We ran rev-vdW-DF2//r²SCAN+rVV10 on the reaction In* + WF6(g) → [1 W in In's place, with 3 F adsorbed]* + InF3(g) at a top In atom (originally bonded to 5 O) on bare bixbyite In₂O₃(111) surface (1.78 nm² supercell) (remark: not checked against measurements) and found that its reaction energy of the conversion is -0.24 eV. We ran RPBE//r²SCAN+rVV10 on the reaction Hf* + TiF4(g) → [1 Ti in Hf's place]* + HfF4(g) at a top Hf atom (originally bonded to 6 O) on clean m-HfO₂(1̄11) (1.31 nm² supercell) (remark: not checked against measurements) and found that its reaction energy of the conversion is 0.53 eV. When the reaction Zn* + GeCl4(g) → [1 Ge in Zn's place, with 2 Cl adsorbed]* + ZnCl2(g) at a top Zn atom (originally bonded to 3 O) on pristine wurtzite ZnO(101̄0) (1.34 nm² supercell) is calculated with RPBE//r²SCAN+rVV10 (remark: not checked against measurements), the reaction energy of the conversion is -1.44 eV. When the reaction Ti* + 2 Al(CH3)3(g) → [2 Al in Ti's place, with 2 CH3 adsorbed]* + Ti(CH3)4(g) at a top Ti atom (originally bonded to 5 O) on adsorbate-free rutile-type TiO₂(110) (1.15 nm² supercell) is calculated with RPBE//r²SCAN+rVV10 (remark: not checked against measurements; a state may be metastable; sensitive to the slab's thickness; the new atom lies far from the old one's site), the reaction energy of the conversion is -0.51 eV. We ran ωB97M-V//r²SCAN+rVV10 on the reaction Sn* + 2 Al(CH3)3(g) → [2 Al in Sn's place, with 2 CH3 adsorbed]* + Sn(CH3)4(g) at a top Sn atom (originally bonded to 5 O) on adsorbate-free rutile-type SnO₂(110) (1.29 nm² supercell) (remark: not checked against measurements; a state may be metastable; sensitive to the slab's thickness) and found that its reaction energy of the conversion is -8.05 eV.